First-principles data

low-density amorphous InGaZnO$_4$ (5.53 g/cm³), O atom (bonded to 2 Ga and 1 Zn; 2.56 Å from the defect) at an O vacancy holding two H (charge 0; as two H on metals; the missing O was bonded to 3 In and 1 Ga; nearest metals Ga at 1.9 Å, In at 2.3 Å, In at 2.4 Å, In at 2.8 Å and In at 3.6 Å)
functional: r2SCAN meta-GGA
remark: not checked against measurements; a learned potential made the glass; includes a lasting rearrangement of the glass; with the core hole its sign may differ
initial-state chemical shift of the O 1s binding energy from its mean in the defect-free film: -0.01 eV
initial-state contribution to the O 1s binding energy shift, referenced to the same atom with no defect present: -0.27 eV